harmonic transition-state theory on optB88-vdW//rev-vdW-DF2 gives the reaction MoCp2Cl2* → Mo(cyclo[CCHCHCHCH])CpCl2* + H* on Mo(110) precovered with 9.1 NH per nm² (simulation cell of 1.75 nm² in the surface plane) (remark: the same calculation in rev-vdW-DF2 missed its lab check on clean surfaces' barriers; the layer has a lower arrangement that the search missed; the layer rearranges into a higher form than its reference, and a lower one may exist; the barrier may be too low, as DFT didn't follow the whole path; any barrier to entering the layer is left out; may be too fast, as any rise to the separated fragments isn't counted) a log10 of the reaction probability per collision from the gas (300 °C, if the layer doesn't block it) of 0.0.